Computed values

Calculations on GaCl (space group Cmcm) (-0.8% strain applied along the [001] axis) with HSE06+D3(BJ) (remark: doubtful: it relaxed to a cell whose proportions differ from the given one's by over 8%) yield a V/N of 25.2 Å³ per atom. Calculations on GaInTi₄ (space group C2/m) with MACE-MPA-0 (machine-learned potential) yield a V/N of 17.4 Å³ per atom. With DFT-r2SCAN, we obtain for Al₂InP₂Sb (space group Cm) (+2.4% strain applied along the [100] axis) a V/N of 25.2 Å³ per atom. Calculations on GaAuO₂ (space group R3̄m) (P = 15 GPa) with r²SCAN-L yield a V/N of 11.4 Å³ per atom.